Calculated properties

Within DFT (PBE), Ga2NAs (Pmn21) is found to have a near-Fermi-level density of states (DOS, window half-width ≈ 0.4 eV) of 0.089 states/eV per atom.

A (010)-oriented film of MnCrAs2 (with a thickness of about 12 Å, orientation given in the ordered crystal's own axes) was studied in r2SCAN meta-GGA, where its magnetic moment per atom equals 1.3 Bohr magnetons per atom.

Within DFT (PBE), the (1 0 0) surface plane of ordered In0.4Ga0.6P (Imm2) (6.0 Å thick) is found to have a γ_surf of 0.7 J m-2.

Within MACE-MPA-0 (machine-learned potential), a C_Ge center in wurtzite Si0.5Ge0.5 (P63mc) (site fraction 1/24) is found to have a substitution energy E_sub of 1.7 eV.

The (0001) surface plane of lonsdaleite (C) (P63/mmc) (14.6 Å film with H-terminated surfaces) was studied in DFT (PBEsol), where its centre-to-centre vertical distance between the film's highest and lowest atoms other than hydrogen equals 12.97 Å and its smallest separation between two non-hydrogen atoms equals 1.526 Å.

A (110) film of InTe (about 13 Å thick, with Pb for the outermost In) was studied in DFT-LDA, where its near-Fermi-level density of states (DOS, window half-width ≈ 0.2 eV) equals 0.343 states/eV per atom.

Within r2SCAN meta-GGA, the (0001) surface plane of CrSr3N3 (P63/m) (13.0 Å thick) (remark: doubtful: a reported test of magnetic order or of stability may not show what is said of it) is found to have an electron work function of 2.4 eV.

Within DFT (PBE), the (10-10) surface plane of NiAs-type BiRh (P63/mmc) (7.2 Å thick) is found to have an average nearest-neighbor distance ⟨d_NN⟩ of 2.719 Å, a distance between the top and bottom atomic planes of the slab of 5.731 Å and a minimum interatomic distance of 2.694 Å.

Within DFT (PBE), a neutral F interstitial in LiF (Fm-3m) (32-atom cell) is found to have a total magnetic moment per cell of 1 μ_B and a largest local spin magnetic moment μ_spin of 0.406 μ_B.

CuPt-ordered In0.5Ga0.5Sb was studied in DFT (PBEsol), where its lattice parameter along the a axis equals 4.468 Å, its unit-cell edge length c equals 21.94 Å, its ρ_calc equals 5.623 g cm⁻³, its average nearest-neighbor distance ⟨d_NN⟩ equals 2.695 Å and its minimum interatomic distance equals 2.647 Å.

Within PBE+D3(BJ), an isolated sheet of PtPI (P3m1) (2-layer slab) is found to have a near-Fermi-level density of states (DOS, window half-width ≈ 0.2 eV) of 0.422 states/eV per atom.

An isolated sheet of Mo4Se5STe2 was studied in DFT (PBEsol) (remark: doubtful), where its valence band maximum below the vacuum level equals 5.1 eV.